WSe₂ monolayer, one impact of a neutral 25 eV Xe atom, polar angle 0°, impact parameter 0.51 Å relative to the outermost Se and 1.48 Å relative to W 1.7 Å below the top, 0 K, depth referenced to the highest host atom (negative above); r2SCAN molecular dynamics (remark: one trajectory, not a mean); instantaneous penetration depth of the projectile at 1.3 fs -4.22 Å; instantaneous penetration depth of the projectile at 11.6 fs -3.60 Å; instantaneous penetration depth of the projectile at 22.3 fs -2.95 Å; instantaneous penetration depth of the projectile at 33.4 fs -2.30 Å; instantaneous penetration depth of the projectile at 46.1 fs -1.67 Å; instantaneous penetration depth of the projectile at 49.3 fs -1.55 Å
Ru(0001) without adsorbates, one impact of a neutral 75 eV Ar atom, at normal incidence, aiming point 0.1 Å from the highest Ru atom, line of incidence 0.10 Å from surface Ru and 1.48 Å from Ru at a depth of 2.0 Å, substrate at 0 K, depths relative to the highest substrate atom, positive into the substrate; r2SCAN molecular dynamics (remark: one trajectory, not a mean); instantaneous penetration depth of the projectile at 22.7 fs -1.27 Å; instantaneous penetration depth of the projectile at 29.4 fs -1.85 Å; instantaneous penetration depth of the projectile at 36.4 fs -2.48 Å; instantaneous penetration depth of the projectile at 43.3 fs -3.10 Å; instantaneous penetration depth of the projectile at 50.2 fs -3.72 Å
hydroxylated monoclinic HfO2(-111), with 2.3 terminal OH, 2.3 bridging OH and 2.3 H2O per nm², one impact of a neutral 25 eV Ar atom, incident along the normal, aimed at a point 0.1 Å from the highest Hf atom, on a line that passes 1.78 Å from O 1.0 Å below the top and 0.10 Å from Hf 2.1 Å below the top, slab at 0 K, depths below the host's highest atom, negative above it; r2SCAN molecular dynamics (remark: one trajectory, not a mean); instantaneous penetration depth of the projectile at 1.2 fs -2.30 Å; instantaneous penetration depth of the projectile at 7.1 fs -1.65 Å; instantaneous penetration depth of the projectile at 13 fs -1.01 Å; instantaneous penetration depth of the projectile at 18.9 fs -0.36 Å; instantaneous penetration depth of the projectile at 26.2 fs 0.35 Å; instantaneous penetration depth of the projectile at 30.3 fs 0.57 Å
Br-terminated Si(100)-(2×1) (one Br per dimer atom), one impact of a neutral 25 eV Ne atom, at normal incidence onto a 0 K slab, aimed 0.1 Å from the highest Si, flight line 0.77 Å from Br (2.1 Å above the top) and 0.10 Å from Si (at the top), depth below the top host atom, heights above it negative; r2SCAN molecular dynamics (remark: one trajectory, not a mean); instantaneous penetration depth of the projectile at 27.1 fs -2.82 Å; instantaneous penetration depth of the projectile at 33.1 fs -2.81 Å; instantaneous penetration depth of the projectile at 42.5 fs -3.17 Å; instantaneous penetration depth of the projectile at 49.8 fs -3.70 Å; instantaneous penetration depth of the projectile at 63.7 fs -4.74 Å; instantaneous penetration depth of the projectile at 70.6 fs -5.26 Å